DFT results

## Zr4C3P (R-3m), neutral N interstitial, 32-atom cell, from the pure elements
HSE results
remark: doubtful: it includes the strain energy of another functional's geometry
formation enthalpy: 1.94 eV

## NbBSe (R-3m), neutral Se-site vacancy (V_Se), 24-atom cell, from the pure elements
SevenNet-l3i5 (machine-learned potential) results
remark: doubtful: it includes the strain energy of another functional's geometry
formation enthalpy: 1.32 eV

## WNbTe4 (P-3m1), neutral Nb-site vacancy (V_Nb), 48-atom cell, from the pure elements
r²SCAN+SOC results
remark: doubtful: it includes the strain energy of another functional's geometry
formation enthalpy: 2.56 eV

## Cu3Pd5 (Cmmm), neutral Pd-site vacancy (V_Pd) (site 2 of 3), 32-atom cell, Pd-rich
MACE-MPA-0 (machine-learned potential) results
formation enthalpy: 1.26 eV

## MoW3SeTe7 (P3m1), neutral Se antisite on the W site (Se_W) (site 1 of 3), 36-atom cell, from the pure elements
GGA-PBEsol results
remark: doubtful: it includes the strain energy of another functional's geometry
formation enthalpy: 2.59 eV

## Bi4RhLa2 (P-4m2), neutral Bi-site vacancy (V_Bi) (site 1 of 3), 28-atom cell, from the pure elements
HSE results
remark: doubtful: it includes the strain energy of another functional's geometry
formation enthalpy: 1.05 eV

## Hg2Cd5Te7 (Cm), neutral Hg-site vacancy (V_Hg) (site 1 of 2), 42-atom cell, from the pure elements
HSE results
remark: doubtful: it includes the strain energy of another functional's geometry
formation enthalpy: 2.65 eV

## alpha-lithium nitridovanadate, neutral vanadium antisite on the Li site (next to 4 Li, 4 N and 2 V), 48-atom cell, from the pure elements
GGA-PBEsol results
formation enthalpy: 1.75 eV